| Crystal | Symmetry | System | Theory | Remark | Result |
|---|---|---|---|---|---|
| monoclinic MnTa2Se2S4 | Cc, #9 | - | r2SCAN+rVV10 | - | net spin moment 0.0 Bohr magnetons per atom |
| tetragonal Cu4Au4Ge | I4/mmm, #139 | - | DFT (r2SCAN) | - | mean ε2 over 800–2500 nm (interband only, no Drude term) 51 |
| orthorhombic LaAuO3 | Pbcm, #57 | - | DFT (r2SCAN) | - | electron effective mass for density of states calculations 11 mₑ; effective density of states at the conduction band edge at room temperature 9.1e+20 cm^-3; energy distance from the lowest conduction band to the next 0.00 eV; m_h* 1.9 mₑ; m*_DOS,h 5.1 mₑ; N_v at room temperature 2.9e+20 cm^-3 |
| orthorhombic NaBiNiO4 | Imma, #74 | - | hybrid DFT (HSE06) | - | computed smallest direct gap 1.72 eV; computed electronic band gap E_g with SOC included 1.75 eV |
| TiPtGa2 | P4/mmm | - | DFT (r2SCAN) | - | heat of formation -0.7 eV per atom |
| orthorhombic TbPdGa | Pnma, #62 | - | DFT (r2SCAN) | metallic, and in good metals electrons carry most of the heat | electronic heat conductivity λ_e at room temperature by the Wiedemann–Franz–Lorenz law 15 W m⁻¹ K⁻¹; B/G 4.07; longitudinal sound velocity 3.81 km/s; speed of sound (transverse waves) 1.64 km/s; Debye velocity 1.85 km/s; T_D 204 K; minimum lattice thermal conductivity 0.54 W m⁻¹ K⁻¹ |
| orthorhombic Nb3CuC | Cmcm, #63 | - | DFT (r2SCAN) | - | average Nb Bader charge 1.07 e; average Cu Bader charge -1.24 e; average C Bader charge -1.96 e |
| tetragonal Ba2Rh3InSn4 | P-4m2, #115 | - | DFT (r2SCAN) | - | colour parameter L* 78; a* value 4; b* 14; C* 14 |
| monoclinic Pb2Cu(AsO4)2 | C2/m, #12 | - | r2SCAN shifted to the HSE06 gap | - | direct absorption onset at α = 1 μm⁻¹ 3.96 eV; computed absorption onset relative to the band gap 0.10 eV; direct absorption onset at α = 10 μm⁻¹ 3.96 eV; absorption coefficient at 589 nm from direct transitions 0.00 per μm; ideal solar cell efficiency η (thickness L = 0.5 μm, direct absorption) 0.0 % |
| orthorhombic Nb12Zn3Sn | Pmmm, #47 | Mössbauer hyperfine parameters of 119Sn | DFT (r2SCAN) | - | isomer shift at Sn nuclei (CaSnO3 or SnO2 standard) 1.44 mm/s; quadrupole splitting (QS) at the Sn site -0.14 mm/s; electric field gradient V_zz at Sn 1.51 ×10²¹ V/m²; electric field gradient asymmetry η at the tin nucleus 0.74 |
| orthorhombic NiCo2O6 | Cmce, #64 | - | r2SCAN+U+rVV10 | - | maximum sphere-projected spin moment 1.01 μ_B; energy of the most stable non-altermagnetic spin configuration with respect to the most stable altermagnetic one -18 meV per magnetic atom |
| MgAg6In5 | C2/m | - | DFT (r2SCAN) | - | ħω_p 7.27 eV; Fermi velocity v_F (rms) 10.9 ×10⁵ m/s; λ × ρ_0 10.7 ×10⁻¹⁶ Ω m²; minimum plasma energy ħω_p 6.38 eV; ħω_p (max) 7.87 eV; figure of merit ρλ along the optimal transport axis 9.21 ×10⁻¹⁶ Ω m² |
| NaSbSeS | R3m | - | DFT (r2SCAN) | - | closest Sb–S contact distance 2.80 Å; closest Sb–Se contact distance 2.87 Å; closest Na–S contact distance 2.90 Å |
| tetragonal Hf5Mn4Rh | P4/mmm, #123 | - | DFT (r2SCAN) | metallic, and in good metals electrons carry most of the heat | B/G 1.87; longitudinal sound velocity 4.29 km/s; speed of sound (transverse waves) 2.39 km/s; Debye velocity 2.67 km/s; T_D 312 K; minimum lattice thermal conductivity 0.78 W m⁻¹ K⁻¹ |
| BaMgPdGe2 | I-4m2 | - | DFT (r2SCAN) | - | germanium 4p occupation number per atom 3.5; E_F-referenced center of mass of the occupied Ge 4p partial DOS -2.19 eV |
| tetragonal Ra2Mn3Bi2O2 | I4/mmm, #139 | - | DFT (r2SCAN) | - | net spin moment 0.0 Bohr magnetons per atom |
| monoclinic C10H10Cl2N2O2 | P2_1, #4 | - | r2SCAN with spin–orbit coupling | - | VB spin splitting 0.00 meV; conduction band spin-splitting energy 0.00 meV |
| Zr6Sb2P | P-62m | - | DFT (r2SCAN) | - | DOS at E_F with SOC 0.89 per eV per atom |
| tetragonal BaRh2In2 | P4/nmm, #129 | - | DFT (r2SCAN) | - | avg. Bader vol. (Ba) 25.8 Å³; avg. Bader vol. (Rh) 24.7 Å³; avg. Bader vol. (In) 21.5 Å³ |
| monoclinic Rb2CdThSe4 | P2/m, #10 | - | r2SCAN+rVV10 | - | band center ε_5f − E_VBM of occupied Th states -1.14 eV; selenium 4p occupation number per atom 4.9; band center ε_4p − E_VBM of occupied Se states -1.58 eV |
| tetragonal SrMgAu2Si | I-4m2, #119 | - | DFT (r2SCAN) | - | N(E_F) 0.41 per eV per atom |
| hexagonal Sc4SnN2S | P-6m2, #187 | - | DFT (r2SCAN) | - | bulk modulus 130 GPa |
| orthorhombic Sc3Ag4Al4 | Immm, #71 | - | DFT (r2SCAN) | - | closest Ag–Al contact distance 2.58 Å; closest Sc–Ag contact distance 3.03 Å; closest Sc–Al contact distance 3.04 Å |
| orthorhombic LaAuSi2 | Cmcm, #63 | - | DFT (r2SCAN) | - | avg. Bader vol. (La) 21.9 Å³; avg. Bader vol. (Au) 21.9 Å³; avg. Bader vol. (Si) 19.0 Å³ |